According to PBEsol + Boltzmann transport with a constant mean free path, intermetallic NbRh (space group Pmma) (relaxed using the r2SCAN functional, b the shortest axis and a the longest) (remark: the same calculation in r2SCAN missed its lab check) has a low-field ordinary Hall constant at 295 K for a field applied along the a direction (positive if hole-like) of 0.134 ×10⁻¹⁰ m³/C, a weak-field ordinary Hall coefficient at 295 K with the magnetic field along the b axis of 2.02 ×10⁻¹⁰ m³/C, a 295 K low-field ordinary Hall coefficient (B along c, electrons negative, holes positive) of 0.951 ×10⁻¹⁰ m³/C and an orientationally averaged weak-field ordinary Hall coefficient at 295 K of 1.03 ×10⁻¹⁰ m³/C.

According to PBEsol + Boltzmann transport with a constant mean free path, delafossite CoO₂Pd (space group R3̄m) (r²SCAN geometry) (remark: the same calculation in r2SCAN missed its lab check; the mean Hall coefficient's sign depends on the scattering that is assumed; so anisotropic that a polycrystal's value can lie far from the mean; numerically unsure, as it hardly conducts in one direction) has a low-field ordinary Hall constant at 295 K for a field applied along the a direction (positive if hole-like) of -3.59 ×10⁻¹⁰ m³/C, a 295 K low-field ordinary Hall coefficient (B along c, electrons negative, holes positive) of -2.25 ×10⁻¹⁰ m³/C and an orientationally averaged weak-field ordinary Hall coefficient at 295 K of -3.15 ×10⁻¹⁰ m³/C.

According to HSE06 + Boltzmann transport with a constant relaxation time, orthorhombic PtSi (space group Pnma) (r2SCAN structure, axes b < a < c) (remark: the same calculation in r2SCAN missed its lab check on Hall coefficients for a constant mean free path; the lattice has imaginary phonons at 295 K in one or more functionals; the mean Hall coefficient's sign depends on the scattering that is assumed) has a low-field ordinary Hall constant at 295 K for a field applied along the a direction (positive if hole-like) of 2.10 ×10⁻¹⁰ m³/C, a weak-field ordinary Hall coefficient at 295 K with the magnetic field along the b axis of -3.90 ×10⁻¹⁰ m³/C, a 295 K low-field ordinary Hall coefficient (B along c, electrons negative, holes positive) of 2.57 ×10⁻¹⁰ m³/C and an orientationally averaged weak-field ordinary Hall coefficient at 295 K of 0.255 ×10⁻¹⁰ m³/C.

According to r²SCAN+SOC + Boltzmann transport with a constant relaxation time, intermetallic Y₃Ni₆Al₂ (space group Im3̄m) (r²SCAN geometry) (remark: the same calculation in r2SCAN missed its lab check on Hall coefficients for a constant mean free path; the mean Hall coefficient's sign depends on the scattering that is assumed) has a 295 K ordinary Hall coeff. (low field, − for electrons, + for holes) of -0.673 ×10⁻¹⁰ m³/C.

According to HSE06 + Boltzmann transport with a constant relaxation time, the molybdenum boride Mo₃B₂ (space group P4/mbm) (r²SCAN geometry) (remark: the same calculation in r2SCAN missed its lab check on Hall coefficients for a constant mean free path) has a low-field ordinary Hall constant at 295 K for a field applied along the a direction (positive if hole-like) of -1.02 ×10⁻¹⁰ m³/C, a 295 K low-field ordinary Hall coefficient (B along c, electrons negative, holes positive) of -2.36 ×10⁻¹⁰ m³/C and an orientationally averaged weak-field ordinary Hall coefficient at 295 K of -1.47 ×10⁻¹⁰ m³/C.

According to PBEsol + Boltzmann transport with a constant mean free path, the lanthanum aluminum germanide LaAl₂Ge₂ (space group P3̄m1) (r²SCAN geometry) (remark: the same calculation in r2SCAN missed its lab check; so anisotropic that a polycrystal's value can lie far from the mean) has a low-field ordinary Hall constant at 295 K for a field applied along the a direction (positive if hole-like) of -7.00 ×10⁻¹⁰ m³/C, a 295 K low-field ordinary Hall coefficient (B along c, electrons negative, holes positive) of -1.99 ×10⁻¹⁰ m³/C and an orientationally averaged weak-field ordinary Hall coefficient at 295 K of -5.33 ×10⁻¹⁰ m³/C.

According to HSE06 + Boltzmann transport with a constant mean free path, Ba (space group Cmcm) (relaxed using the r2SCAN functional, a the shortest axis and b the longest) (remark: the same calculation in r2SCAN missed its lab check; the structure isn't fully relaxed; the lattice has imaginary phonons at 295 K in one or more functionals) has a low-field ordinary Hall constant at 295 K for a field applied along the a direction (positive if hole-like) of 4.92 ×10⁻¹⁰ m³/C, a weak-field ordinary Hall coefficient at 295 K with the magnetic field along the b axis of 10.0 ×10⁻¹⁰ m³/C, a 295 K low-field ordinary Hall coefficient (B along c, electrons negative, holes positive) of 32.4 ×10⁻¹⁰ m³/C and an orientationally averaged weak-field ordinary Hall coefficient at 295 K of 15.8 ×10⁻¹⁰ m³/C.

At the r²SCAN+SOC + Boltzmann transport with a constant mean free path level, the platinum boride Pt₂B (space group P6₃/mmc) (r²SCAN geometry) (remark: the same calculation in r2SCAN missed its lab check; the lattice has imaginary phonons at 295 K in one or more functionals) shows a low-field ordinary Hall constant at 295 K for a field applied along the a direction (positive if hole-like) of 1.79 ×10⁻¹⁰ m³/C, a 295 K low-field ordinary Hall coefficient (B along c, electrons negative, holes positive) of 0.416 ×10⁻¹⁰ m³/C and an orientationally averaged weak-field ordinary Hall coefficient at 295 K of 1.33 ×10⁻¹⁰ m³/C.

At the PBEsol + Boltzmann transport with a constant mean free path level, CrB-type ScSi (space group Cmcm) (structure optimized with r2SCAN, axes chosen so that b > a > c) (remark: the same calculation in r2SCAN missed its lab check; so anisotropic that a polycrystal's value can lie far from the mean) shows a low-field ordinary Hall constant at 295 K for a field applied along the a direction (positive if hole-like) of 0.198 ×10⁻¹⁰ m³/C, a weak-field ordinary Hall coefficient at 295 K with the magnetic field along the b axis of 0.084 ×10⁻¹⁰ m³/C, a 295 K low-field ordinary Hall coefficient (B along c, electrons negative, holes positive) of 3.47 ×10⁻¹⁰ m³/C and an orientationally averaged weak-field ordinary Hall coefficient at 295 K of 1.25 ×10⁻¹⁰ m³/C.

At the LAK + Boltzmann transport with a constant mean free path level, the magnesium titanium iridium boride Mg₂TiIr₅B₂ (space group P4/mbm) (r²SCAN geometry) (remark: the same calculation in r2SCAN missed its lab check; the mean Hall coefficient's sign depends on the scattering that is assumed; so anisotropic that a polycrystal's value can lie far from the mean) shows a low-field ordinary Hall constant at 295 K for a field applied along the a direction (positive if hole-like) of 6.18 ×10⁻¹⁰ m³/C, a 295 K low-field ordinary Hall coefficient (B along c, electrons negative, holes positive) of -6.50 ×10⁻¹⁰ m³/C and an orientationally averaged weak-field ordinary Hall coefficient at 295 K of 1.95 ×10⁻¹⁰ m³/C.

At the r²SCAN+SOC + Boltzmann transport with a constant relaxation time level, stumpflite (PtSb) (r²SCAN geometry) (remark: the same calculation in r2SCAN missed its lab check on Hall coefficients for a constant mean free path) shows a low-field ordinary Hall constant at 295 K for a field applied along the a direction (positive if hole-like) of 0.642 ×10⁻¹⁰ m³/C, a 295 K low-field ordinary Hall coefficient (B along c, electrons negative, holes positive) of -2.04 ×10⁻¹⁰ m³/C and an orientationally averaged weak-field ordinary Hall coefficient at 295 K of -0.251 ×10⁻¹⁰ m³/C.

At the HSE06 + Boltzmann transport with a constant relaxation time level, L12 Rh₃Ti (r²SCAN geometry) (remark: the same calculation in r2SCAN missed its lab check on Hall coefficients for a constant mean free path) shows a 295 K ordinary Hall coeff. (low field, − for electrons, + for holes) of 2.36 ×10⁻¹⁰ m³/C.

At the HSE06 + Boltzmann transport with a constant mean free path level, Rh2P (space group Fm-3m) (r2SCAN structure) (remark: the same calculation in r2SCAN missed its lab check) shows a 295 K ordinary Hall coeff. (low field, − for electrons, + for holes) of 2.46 ×10⁻¹⁰ m³/C.

At the r²SCAN + Boltzmann transport with electron-phonon scattering level, cubic AuBiCa (remark: this method missed its lab check on Hall coefficients for a constant mean free path; without dispersion, so weakly bound layers or chains may lie too far apart) shows a 295 K ordinary Hall coeff. (low field, − for electrons, + for holes) of -42.3 ×10⁻¹⁰ m³/C and a phonon-limited μ_H(295 K) of 120 cm²/Vs.

At the PBEsol + Boltzmann transport with a constant relaxation time level, the hafnium iridium germanide HfIrGe (space group Pnma) (at the r2SCAN equilibrium geometry, lattice constants ordered b < a < c) (remark: the same calculation in r2SCAN missed its lab check on Hall coefficients for a constant mean free path; the mean Hall coefficient's sign depends on the scattering that is assumed) shows a low-field ordinary Hall constant at 295 K for a field applied along the a direction (positive if hole-like) of 0.093 ×10⁻¹⁰ m³/C, a weak-field ordinary Hall coefficient at 295 K with the magnetic field along the b axis of 1.48 ×10⁻¹⁰ m³/C, a 295 K low-field ordinary Hall coefficient (B along c, electrons negative, holes positive) of 0.442 ×10⁻¹⁰ m³/C and an orientationally averaged weak-field ordinary Hall coefficient at 295 K of 0.673 ×10⁻¹⁰ m³/C.

According to r²SCAN+SOC + Boltzmann transport with a constant mean free path, intermetallic LuNi₄Sn (space group F4̄3m) (r²SCAN geometry) (remark: the same calculation in r2SCAN missed its lab check) has a 295 K ordinary Hall coeff. (low field, − for electrons, + for holes) of 0.830 ×10⁻¹⁰ m³/C.

According to LAK + Boltzmann transport with a constant mean free path, La3Os (space group Pnma) (r2SCAN structure, axes c < a < b) (remark: the same calculation in r2SCAN missed its lab check) has a low-field ordinary Hall constant at 295 K for a field applied along the a direction (positive if hole-like) of 0.480 ×10⁻¹⁰ m³/C, a weak-field ordinary Hall coefficient at 295 K with the magnetic field along the b axis of -0.187 ×10⁻¹⁰ m³/C, a 295 K low-field ordinary Hall coefficient (B along c, electrons negative, holes positive) of -2.19 ×10⁻¹⁰ m³/C and an orientationally averaged weak-field ordinary Hall coefficient at 295 K of -0.634 ×10⁻¹⁰ m³/C.

At the r²SCAN + Boltzmann transport with a constant mean free path level, the yttrium copper germanide Y₂CuGe₆ (space group Amm2) (at the r2SCAN equilibrium geometry, lattice constants ordered b < a < c) (remark: this method missed its lab check) shows a low-field ordinary Hall constant at 295 K for a field applied along the a direction (positive if hole-like) of 4.87 ×10⁻¹⁰ m³/C, a weak-field ordinary Hall coefficient at 295 K with the magnetic field along the b axis of 11.4 ×10⁻¹⁰ m³/C, a 295 K low-field ordinary Hall coefficient (B along c, electrons negative, holes positive) of 8.49 ×10⁻¹⁰ m³/C and an orientationally averaged weak-field ordinary Hall coefficient at 295 K of 8.26 ×10⁻¹⁰ m³/C.

According to r²SCAN + Boltzmann transport with a constant relaxation time, the hafnium copper silicide HfCuSi (space group Pnma) (at the r2SCAN equilibrium geometry, lattice constants ordered b < a < c) (remark: this method missed its lab check on Hall coefficients for a constant mean free path) has a low-field ordinary Hall constant at 295 K for a field applied along the a direction (positive if hole-like) of 3.49 ×10⁻¹⁰ m³/C, a weak-field ordinary Hall coefficient at 295 K with the magnetic field along the b axis of 3.66 ×10⁻¹⁰ m³/C, a 295 K low-field ordinary Hall coefficient (B along c, electrons negative, holes positive) of 2.72 ×10⁻¹⁰ m³/C and an orientationally averaged weak-field ordinary Hall coefficient at 295 K of 3.29 ×10⁻¹⁰ m³/C.

At the PBEsol + Boltzmann transport with a constant relaxation time level, the scandium rhodium silicide ScRh₃Si₇ (space group R3̄c) (r²SCAN geometry) (remark: the same calculation in r2SCAN missed its lab check on Hall coefficients for a constant mean free path; the mean Hall coefficient's sign depends on the scattering that is assumed; so anisotropic that a polycrystal's value can lie far from the mean) shows a low-field ordinary Hall constant at 295 K for a field applied along the a direction (positive if hole-like) of 14.7 ×10⁻¹⁰ m³/C, a 295 K low-field ordinary Hall coefficient (B along c, electrons negative, holes positive) of 2.70 ×10⁻¹⁰ m³/C and an orientationally averaged weak-field ordinary Hall coefficient at 295 K of 10.7 ×10⁻¹⁰ m³/C.

At the LAK + Boltzmann transport with a constant relaxation time level, ZrRu2 (space group P63/mmc) (r2SCAN structure) (remark: the same calculation in r2SCAN missed its lab check on Hall coefficients for a constant mean free path; the mean Hall coefficient's sign depends on the scattering that is assumed) shows a low-field ordinary Hall constant at 295 K for a field applied along the a direction (positive if hole-like) of -0.102 ×10⁻¹⁰ m³/C, a 295 K low-field ordinary Hall coefficient (B along c, electrons negative, holes positive) of -2.64 ×10⁻¹⁰ m³/C and an orientationally averaged weak-field ordinary Hall coefficient at 295 K of -0.948 ×10⁻¹⁰ m³/C.

According to r²SCAN + Boltzmann transport with a constant relaxation time, intermetallic CaPtAl (space group Pnma) (at the r2SCAN equilibrium geometry, lattice constants ordered b < a < c) (remark: this method missed its lab check on Hall coefficients for a constant mean free path; the mean Hall coefficient's sign depends on the scattering that is assumed; so anisotropic that a polycrystal's value can lie far from the mean) has a low-field ordinary Hall constant at 295 K for a field applied along the a direction (positive if hole-like) of 4.11 ×10⁻¹⁰ m³/C, a weak-field ordinary Hall coefficient at 295 K with the magnetic field along the b axis of -0.595 ×10⁻¹⁰ m³/C, a 295 K low-field ordinary Hall coefficient (B along c, electrons negative, holes positive) of 2.81 ×10⁻¹⁰ m³/C and an orientationally averaged weak-field ordinary Hall coefficient at 295 K of 2.11 ×10⁻¹⁰ m³/C.

At the r²SCAN + Boltzmann transport with a constant mean free path level, LiYCu2P2 (space group P-3m1) (r2SCAN structure) (remark: this method missed its lab check; the bands' parts of the mean Hall coefficient nearly cancel, so unequal scattering could change even its sign) shows a low-field ordinary Hall constant at 295 K for a field applied along the a direction (positive if hole-like) of -40.1 ×10⁻¹⁰ m³/C, a 295 K low-field ordinary Hall coefficient (B along c, electrons negative, holes positive) of 27.0 ×10⁻¹⁰ m³/C and an orientationally averaged weak-field ordinary Hall coefficient at 295 K of -17.7 ×10⁻¹⁰ m³/C.

According to r²SCAN + Boltzmann transport with a constant relaxation time, the titanium aluminum carbide Ti₃AlC₂ (space group P6₃/mmc) (r²SCAN geometry) (remark: this method missed its lab check on Hall coefficients for a constant mean free path; so anisotropic that a polycrystal's value can lie far from the mean) has a low-field ordinary Hall constant at 295 K for a field applied along the a direction (positive if hole-like) of 4.09 ×10⁻¹⁰ m³/C, a 295 K low-field ordinary Hall coefficient (B along c, electrons negative, holes positive) of 1.15 ×10⁻¹⁰ m³/C and an orientationally averaged weak-field ordinary Hall coefficient at 295 K of 3.11 ×10⁻¹⁰ m³/C.